Computed values

adsorbed cyclo-C(C)CCCCHCH on the (10-15) surface of ruthenium was studied in r²SCAN+rVV10//rev-vdW-DF2 (remark: the same calculation in rev-vdW-DF2 missed its lab check), where its E_form using CH4 gas and H2 gas as references equals 8.71 eV.
EtNH2 adsorbed on bare α-Al2O3(0001) (coverage 0.73 per nm², intact) was studied in HSE06-D3//r²SCAN+rVV10, where its adsorbate binding energy Eb (more negative = stronger binding) equals -2.21 eV.